Simulation summary

reaction AlCpI* → AlI* + (Cp)* on Al/Ni-terminated NiAl(110) | rev-vdW-DF2 (remark: the saddle has no imaginary mode on a rigid slab) | transition-state Al–C bond length for the bond being broken 3.59 Å | Bader charge on the adsorbate in the transition state (net) -0.44 e | ZPE correction to the forward barrier -0.05 eV
Al(CH$_3$CH(CH$_2$)CH$_3$)2Cl* dissociation to Al(CH$_3$CH(CH$_2$)CH$_3$)Cl* + CH$_3$CH(CH$_2$)CH$_3$* on the Al/Rh termination of RhAl(110) | rev-vdW-DF2 | transition-state Al–C bond length for the bond being broken 2.92 Å | magnitude of the imaginary vibrational wavenumber at the saddle point, slab kept rigid 98 cm^-1 | Bader charge on the adsorbate in the transition state (net) 0.13 e | ZPE correction to the forward barrier 0.06 eV
the reaction Al(dmap)(CH3)* → Al(dmap)* + CH3* on Al-terminated θ-CuAl2(001), dmap: 1-dimethylamino-2-propoxide | rev-vdW-DF2 | transition-state Al–C bond length for the bond being broken 2.52 Å | magnitude of the imaginary vibrational wavenumber at the saddle point, slab kept rigid 95 cm^-1 | Bader charge on the adsorbate in the transition state (net) -0.52 e | ZPE correction to the forward barrier -0.02 eV